## monoclinic Sr₂Cu₂ZrSe₅ (space group No. 12), +1.5% uniaxial strain along [010]
GGA-PBEsol results
V/N: 22.7 Å³/atom

## tetragonal Nb₂RuPd₃Si₄ (space group No. 115), at 15 GPa
DFT-LDA results
V/N: 13.8 Å³/atom

## orthorhombic LuMnRh₂ (space group No. 47), on the lattice of TiMnRh2
GGA-PBEsol results
density of electronic states g(E) within roughly 0.4 eV on either side of the Fermi level: 0.548 states/eV per atom
largest atomic spin magnetic moment: 3.305 μB

## hexagonal Mg₃InN₃ (space group No. 194)
GGA-PBEsol results
calculated density: 3.751 g cm⁻³
avg. NN distance rNN: 2.021 Å
a: 3.578 Å
lattice constant c: 18.34 Å
average In-site bond length (2 nearest neighbors): 1.980 Å

## tetragonal CsPbBr₃ (space group No. 127), -1.2% biaxial strain in the (001) plane
HSE results
relative change in the (001) interplanar spacing: 0.632 %

## monoclinic Ti₃Se₄ (space group No. 12)
MACE-MPA-0 (machine-learned potential) results
V/N: 19.9 Å³/atom

## CCl3F3Si (space group C2/m)
HSE06+D3(BJ) results
theoretical lowest direct bandgap: 7.746 eV
harmonic mean of the directional hole effective masses: 2.521 m₀

## VWFe2Co8 (space group P-4m2)
GGA-PBEsol results
remark: doubtful
V/N: 11.1 Å³/atom

## TaNi2Al3 (space group P4/mmm)
RPA@r2SCAN results
formation energy per atom: -0.49 eV/atom

## orthorhombic Pt₃Ni₃Cd₂ (space group No. 47)
SevenNet-0 (machine-learned potential) results
V/N: 14.8 Å³/atom

## cubic ScAgLi₂ (space group No. 225)
MS0 results
formation energy per atom: -0.03 eV/atom

## VCo4Ga3 (space group Cmcm)
GGA-PBEsol results
maximum first-shell bond length around vanadium: 2.479 Å